First-principles data

Crystal & Symmetry & Method & Permittivity at 633 nm (ε1) & Permittivity at 633 nm (ε2) \\
\hline
Zn$_{9}$AgIr$_{2}$ & P4/mmm, tetragonal & r²SCAN & -11 & 15 \\